DFT results

BaGaBi2 (space group Cmcm); r2SCAN+rVV10; magnetic moment per atom 0.00 μ_B/atom
Pd$_{13}$Ga$_5$ (space group C2/m, #12); r²SCAN; magnetic moment per atom 0.00 μ_B/atom
Y$_3$PdSi$_3$ (space group C2/m, #12); r²SCAN; magnetic moment per atom 0.00 μ_B/atom
BaSrLuBiO$_6$ (space group Pc, #7); r²SCAN; magnetic moment per atom 0.00 μ_B/atom
Ba6Au3Sb (space group P21/m); r²SCAN; magnetic moment per atom 0.00 μ_B/atom
NaSrBi$_2$ (space group P4/nmm, #129); r2SCAN+rVV10; magnetic moment per atom 0.00 μ_B/atom
BaAlGe (space group P-6m2, #187); r2SCAN+rVV10; magnetic moment per atom 0.00 μ_B/atom
Tl$_3$BSe$_3$ (space group P2$_1$/m, #11); r²SCAN; magnetic moment per atom 0.00 μ_B/atom
cobalt antimony sulfide (space group P2$_1$3, #198); r²SCAN; magnetic moment per atom 0.00 μ_B/atom
Y$_{16}$TaMo$_{15}$O$_{48}$ (space group P-1, #2); r2SCAN+U; magnetic moment per atom 0.01 μ_B/atom
Ca$_3$YTe$_4$ (space group R-3m, #166); r2SCAN+rVV10; magnetic moment per atom 0.00 μ_B/atom
CaPtP (space group Pmc2$_1$, #26); r²SCAN; magnetic moment per atom 0.00 μ_B/atom
Na2S2O7 (space group P-1); r²SCAN; magnetic moment per atom 0.00 μ_B/atom
CdZrBr6 (space group P-31c); r2SCAN+rVV10; magnetic moment per atom 0.00 μ_B/atom
VBe$_8$Si$_7$As$_{12}$P$_4$ (space group P1, #1); r²SCAN (remark: the magnetic order is undecided); magnetic moment per atom 0.03 μ_B/atom
CsAsSe2 (space group P21/c); r2SCAN+rVV10; magnetic moment per atom 0.00 μ_B/atom
Ba$_{24}$AgMo$_7$O$_{48}$ (space group P-1, #2); r²SCAN (remark: the magnetic order is undecided); magnetic moment per atom 0.01 μ_B/atom
spinel ZnFeCrO$_4$ (space group Imma, #74); r2SCAN+rVV10 (remark: the magnetic order is undecided); magnetic moment per atom 0.29 μ_B/atom
Ta$_2$VC$_2$ (space group R-3m, #166); r²SCAN; magnetic moment per atom 0.00 μ_B/atom
GaMo$_3$Te$_3$ (space group P6$_3$/m, #176); r2SCAN+rVV10; magnetic moment per atom 0.00 μ_B/atom
Rh4Ge5 (space group P-4c2); r2SCAN+rVV10; magnetic moment per atom 0.00 μ_B/atom
In$_5$Te$_3$ (space group Cmcm, #63); r2SCAN+rVV10; magnetic moment per atom 0.00 μ_B/atom
Fe8Al2Si (space group C2/m); PBEsol; magnetic moment per atom 0.00 μ_B/atom
Sc$_5$S$_6$ (space group C2/m, #12); r2SCAN+rVV10; magnetic moment per atom 0.00 μ_B/atom